Computed values

| compound | system | functional | remark | result |
|---|---|---|---|---|
| bare TiN(100) slab | reaction Mo(MeCp)(CO)2(NO) → Mo(MeCp)(CO)2(NO)* (between the inhibitors; Mo(MeCp)(CO)2(NO) = dicarbonyl(methylcyclopentadienyl)(nitrosyl)molybdenum) at a full inhibitor layer of acetylacetone (enol) (bound by Hacac → C5H7O2* + ½ H2; 3.4 per nm²), less one molecule per cell,, 1.78 nm² cell, gas at 10 Pa | transition-state theory on r2SCAN+rVV10 | not checked against measurements; from a constrained structure, not a true saddle; the top may be a constrained point on the way into the layer; with estimated vibrations | lg(r_net / s⁻¹) per site, competing pathways excluded, T = 150 °C -1.6; lg(r_net / s⁻¹) per site, competing pathways excluded, T = 250 °C -1.9 |
| amorphous HfO₂ surface with an OH density of 6.7 nm⁻² | reaction O-[C6H12BO2]* + HfCl4 → O-HfCl3* + [C6H12BO2]Cl at a full inhibitor layer of pinacolborane (bound by HBpin + H* → BC6H12O2* + H2; 3.3 per nm²), 1.19 nm² cell, gas at 10 Pa | transition-state theory on optB88-vdW//r2SCAN+rVV10 | not checked against measurements; a surface atom is drawn up, over an unknown barrier; an unconfirmed saddle; includes a rearrangement of the surface; one patch of a glass that a learned potential made; other bonds change too; the top may be a constrained point on the way into the layer; with estimated vibrations | lg(r_net / s⁻¹) per site, competing pathways excluded, T = 150 °C -13.2; lg(r_net / s⁻¹) per site, competing pathways excluded, T = 250 °C -10.9; lg(r_net / s⁻¹) per site, competing pathways excluded, T = 350 °C -9.3 |
| bare copper(111) | reaction [C3H7O]* + HfCp(NMe2)3 → NMe2* + [C3H7O]Hf(C5H5)(NMe2)2 (HfCp(NMe2)3 = (cyclopentadienyl)tris(dimethylamido)hafnium) at a full inhibitor layer of isopropanol (bound by iPrOH → C3H7O* + ½ H2; 3.4 per nm²), 1.48 nm² cell, gas at 10 Pa | transition-state theory on r2SCAN+rVV10 | not checked against measurements; an unconfirmed saddle; with estimated vibrations | lg(r_net / s⁻¹) per site, competing pathways excluded, T = 150 °C -16.3; lg(r_net / s⁻¹) per site, competing pathways excluded, T = 250 °C -13.7; lg(r_net / s⁻¹) per site, competing pathways excluded, T = 350 °C -11.8 |
| bare ruthenium(0001) | reaction [C6H5O]* + Hf(NMe2)4 → NMe2* + [C6H5O]Hf(NMe2)3* (Hf(NMe2)4 = tetrakis(dimethylamido)hafnium) at a full inhibitor layer of phenol (bound by phenol → C6H5O* + ½ H2; 2.5 per nm²), 1.57 nm² cell, gas at 10 Pa | transition-state theory on optB88-vdW//r2SCAN+rVV10 | not checked against measurements; an unconfirmed saddle; the product can fall back, so it assumes a further step that takes 1 s; with estimated vibrations | lg(r_net / s⁻¹) per site, competing pathways excluded, T = 150 °C -9.5; lg(r_net / s⁻¹) per site, competing pathways excluded, T = 250 °C -11.1; lg(r_net / s⁻¹) per site, competing pathways excluded, T = 350 °C -12.5 |
| SiOCH, modeled as methylated amorphous SiO₂ with 2.8 Si-CH₃ and 1.4 OH per nm² | reaction O-[C3H9Si]* + Si(OH)(OtBu)3 → O-Si(OtBu)3* + [C3H9Si]OH (Si(OH)(OtBu)3 = tris(tert-butoxy)(hydroxy)silane) at a full inhibitor layer of (dimethylamino)trimethylsilane (bound by SiMe3(NMe2) + H* → SiC3H9* + C2H7N; 0.7 per nm²), 1.45 nm² cell, gas at 10 Pa | transition-state theory on r2SCAN+rVV10 | not checked against measurements; a higher saddle may lie on the way; from a constrained structure, not a true saddle; one patch of a glass that a learned potential made; the slab may have a lower form; with estimated vibrations | lg(r_net / s⁻¹) per site, competing pathways excluded, T = 150 °C -32.4; lg(r_net / s⁻¹) per site, competing pathways excluded, T = 250 °C -26.9; lg(r_net / s⁻¹) per site, competing pathways excluded, T = 350 °C -23.2 |
| bare W(110) | reaction [C6H6N]* + TaCl5 → Cl* + [C6H6N]TaCl4* at a full inhibitor layer of aniline (bound by aniline → C6H6N* + ½ H2; 2.7 per nm²), 1.48 nm² cell, gas at 10 Pa | transition-state theory on optB88-vdW//r2SCAN+rVV10 | not checked against measurements; an unconfirmed saddle; the product can fall back, so it assumes a further step that takes 1 s; with estimated vibrations | lg(r_net / s⁻¹) per site, competing pathways excluded, T = 250 °C -3.7; lg(r_net / s⁻¹) per site, competing pathways excluded, T = 400 °C -6.0; lg(r_net / s⁻¹) per site, competing pathways excluded, T = 550 °C -7.5 |